Calculated properties

With DFT (r2SCAN), we obtain for Rh on Si's site in 4H-SiC (space group P63mc) (4H polytype, charge +1, on the Si site with 4 C at 1.89 to 1.90 Å, atom: Rh with 4 C at 1.97 to 2.00 Å, part of the defect) a ground-state Bader charge of Rh of 0.55 e.